Simulation summary

r2SCAN+rVV10 run on HfTi₂N₄ [Cmcm] finished: magnetization M = 0.00 μ_B/atom
r²SCAN run on Zr₄InN₂ [P6₃/mmc] finished: magnetization M = 0.00 μ_B/atom
r²SCAN run on Ba₄Sn₂Bi₅ [I4/mmm] finished: magnetization M = 0.00 μ_B/atom
r2SCAN+rVV10 run on Ta₈Os [R3̄] finished: magnetization M = 0.00 μ_B/atom
r²SCAN run on Ca₃CdO₄ [Imm2] finished: magnetization M = 0.00 μ_B/atom
r²SCAN run on Ce₄MgN₅ [I4/mmm] (remark: the magnetic order is undecided) finished: magnetization M = 0.00 μ_B/atom
r²SCAN run on Ni₅Ge [P4/mmm] (remark: the magnetic order is undecided) finished: magnetization M = 0.35 μ_B/atom
r2SCAN+rVV10 run on ScTiB4 [P6/mmm] finished: magnetization M = 0.00 μ_B/atom
r²SCAN run on HfNb₂C₃ [P3̄m1] finished: magnetization M = 0.00 μ_B/atom
r2SCAN+D4 run on Bi₃Se₂S [P3̄m1] finished: magnetization M = 0.00 μ_B/atom
r²SCAN run on Sc₃O₂N [Immm] finished: magnetization M = 0.00 μ_B/atom
HSE06 run on pyrochlore cadmium pyroantimonate finished: magnetization M = 0.00 μ_B/atom
r²SCAN run on SrMg₃SnN₄ [Cm] finished: magnetization M = 0.00 μ_B/atom
r²SCAN run on CaAuIn [Pnma] finished: magnetization M = 0.00 μ_B/atom
r²SCAN run on KPrSiSe₄ [P2₁] (remark: 4f moments left out) finished: magnetization M = 0.00 μ_B/atom
r²SCAN run on SrHfP₂ [R3̄m] finished: magnetization M = 0.00 μ_B/atom
r²SCAN run on Mg2MnSnO6 [R3] finished: magnetization M = 0.00 μ_B/atom
r²SCAN run on Hf₂N₂Se [P3̄m1] finished: magnetization M = 0.00 μ_B/atom
r²SCAN run on Hf₂CuSi₄ [Cmcm] finished: magnetization M = 0.00 μ_B/atom
r²SCAN run on Mg₂In₂Se₅ [P3̄m1] finished: magnetization M = 0.00 μ_B/atom
r2SCAN+rVV10 run on Cs₄Ti₃S₁₄ [C2/c] finished: magnetization M = 0.00 μ_B/atom
r²SCAN run on CsNdCdTe3 [Cmcm] (remark: 4f moments left out) finished: magnetization M = 0.00 μ_B/atom
revTPSS run on Pd4Ag3 [R-3m] finished: magnetization M = 0.00 μ_B/atom
r2SCAN+U run on Ba₂NiUO₆ [Fm3̄m] (remark: the magnetic order is undecided) finished: magnetization M = 0.20 μ_B/atom